Calculated properties

Within harmonic transition-state theory on r2SCAN+rVV10//rev-vdW-DF2, the reaction Ru(C6H6)(chd)* → Ru(cyclo[CCHCHCHCHCH])(chd)* + H* on Ru(10-15) precovered with 11.8 H per nm² (1.69 nm² cell, chd: 1,3-cyclohexadiene) (remark: the same calculation in rev-vdW-DF2 missed its lab check on clean surfaces' barriers; may be too fast, as any rise to the separated fragments isn't counted) is found to have a log10 of the reaction probability per collision from the gas (300 °C, if the layer doesn't block it) of 0.0. the elementary step HCOOH* → HCO* + OH* on Mo(110) at an O precoverage of 10.7 nm⁻² (simulation cell of 1.12 nm² in the surface plane) was studied in harmonic transition-state theory on rev-vdW-DF2 (remark: this method missed its lab check on clean surfaces' barriers; the layer has a lower arrangement that the search missed; the barrier may be far too high, as the path may not begin at the reactant's lowest pose; counts from the reactant's rearranged layer; the top may be too high, as its layer is in a higher form than the reactant's; any barrier to entering the layer is left out), where its log10 of the reaction probability per collision from the gas (300 °C, if the layer doesn't block it) equals -0.1.